DFT results

r2SCAN predicts that an interstitial Cl atom (Clᵢ) in TiN (titanium mononitride) in Fm-3m, cubic (Cl kicks out one N and occupies its site, Cl₂ partial pressure of 1 bar, neglecting compound formation) (remark: not checked against measurements; the small cell strains the interstitial, raising its energy) has a log₁₀ ceq (dissolved Cl atoms per host atom, T = 100 °C) of -118.7, a log₁₀ ceq (dissolved Cl atoms per host atom, T = 400 °C) of -67.6 and a log₁₀ ceq (dissolved Cl atoms per host atom, T = 800 °C) of -43.8.

r²SCAN+rVV10 on rescaled r²SCAN geometries predicts that interstitial Cl in CuAl2 in I4/mcm (under 1 bar each of HCl and H2, if no compound forms) (remark: not checked against measurements) has a log₁₀ ceq (dissolved Cl atoms per host atom, T = 100 °C) of -33.3, a log₁₀ ceq (dissolved Cl atoms per host atom, T = 400 °C) of -20.8 and a log₁₀ ceq (dissolved Cl atoms per host atom, T = 800 °C) of -15.0.